Calculated properties

PET-OMAD-S (machine-learned potential) gives TaZnRhAl [F-43m] a lowest q = 0 optical phonon frequency ν_opt (minus sign if imaginary) of 104.6 cm-1.

DFT (PBEsol) predicts that TaNbMoSi6 [P2] has a lowest q = 0 optical phonon frequency ν_opt (minus sign if imaginary) of 140.0 cm-1, a λe-ph of 0.303 and an electron MFP at room temperature of 7.267 nm.

HSE06 hybrid DFT predicts that La6P4TeSe [C2/m] has a ΔHf of -1.9 eV/atom.

revTPSS predicts that T2-MgAl2C2 (remark: doubtful: it includes the strain energy of another functional's geometry) has a ΔHf of -0.2 eV/atom.

r²SCAN+rVV10 gives TaHfW3 [I4mm] (on the lattice of TaNbW3) a density of states within about 0.2 eV of the Fermi energy of 0.783 states/eV per atom.

DFT-LDA gives silicon phosphide [I4mm] a density of states within about 0.2 eV of the Fermi energy of 0.190 states/eV per atom, a mean carrier speed at the Fermi energy of 14.83 10⁵ m/s, a directionally averaged bare plasma frequency of 8.341 eV, an in-plane Drude plasma frequency of 9.916 eV, an intraband plasma energy for polarisation parallel to the c axis of 3.476 eV and an orientation-averaged ρλ product of 10.32 10⁻¹⁶ Ω m².

r2SCAN meta-GGA gives MgSc2ZrO [P4/mmm] an a of 4.436 angstrom, a c-axis lattice parameter of 4.559 angstrom, a D_calc of 4.099 g/cc and an avg. NN distance rNN of 2.414 angstrom.

HSE06 hybrid DFT predicts that La2Ge2S [R-3m] has a volume per atom of 25 A^3/atom.

PET-OMAD-S (machine-learned potential) predicts that Cs2ZrCl4Br2 [C2/m] (remark: without LO-TO splitting) has a highest optical phonon frequency at Γ of 295 cm-1.

HSE06 hybrid DFT predicts that Ba3Hf2O7 [I4/mmm] (-0.75% biaxial strain in the (100) plane) has a calculated band gap of 5.1 eV.

rVV10 predicts that PtNb2S4Se2 [C2/m] (remark: without LO-TO splitting) has a highest optical phonon frequency at Γ of 358 cm-1.

SevenNet-0 (machine-learned potential) gives open-framework silicon (Si24) (+3.38% shear strain between [010] and [001]) a lowest q = 0 optical phonon frequency ν_opt (minus sign if imaginary) of 50.72 cm-1.

HSE06 hybrid DFT gives InGa3SbAs3 [Pm] a hole effective mass (harmonic mean over directions) of 0.108 mₑ and an enthalpy of mixing ΔH_mix from the Pm end members InGa3Sb4 and InGa3As4 of 5.284 meV/atom.

DFT (PBEsol) predicts that β-NaFeO2-type zinc germanium nitride has a frequency of the highest optical mode at Γ in the computed cell of 760.8 cm-1.

vdW-DF3-opt2 predicts that Sr2PtZnN [P4/mmm] has a density of states within about 0.2 eV of the Fermi energy of 0.645 states/eV per atom.

r2SCAN meta-GGA predicts that YScC [P2/m] (+1.6% uniaxial strain along [010]) has a calculated band gap of 0.0 eV.

SevenNet-l3i5 (machine-learned potential) predicts that Mo2TaSi3 [Amm2] has a ΔHf of -0.3 eV/atom.

DFT (PBEsol) predicts that SrBiBS4 [C2/m] has a hole effective mass (harmonic mean over directions) of 0.579 mₑ and a frequency of the highest optical mode at Γ in the computed cell of 893.3 cm-1.

r2SCAN meta-GGA gives WMo3 [Cmmm] a lowest q = 0 optical phonon frequency ν_opt (minus sign if imaginary) of 104.9 cm-1, a λe-ph of 0.378 and an electron MFP at room temperature of 13.91 nm.

GFN1-xTB (tight binding) gives SnGeSi6 [Pm] a frequency of the highest optical mode at Γ in the computed cell of 470.1 cm-1 and an enthalpy of mixing ΔH_mix from the Pmm2 end members GeSi3 and SnSi3 of -28.25 meV/atom.

DFT-LDA gives NaICl2 [C2/c] (remark: doubtful) a hole effective mass (harmonic mean over directions) of 1.480 mₑ.

HSE06+D3(BJ) gives YBiO2I2 [P4mm] (+1% biaxial strain in the (001) plane) a volume per atom of 23 A^3/atom.

HSE06 hybrid DFT predicts that Ba2SnS3 [C2/c] has an effective mass of electrons of 0.70 mₑ.

PET-OMat-S (machine-learned potential) predicts that Sn9Si [R3m] has a B0 of 37 GPa.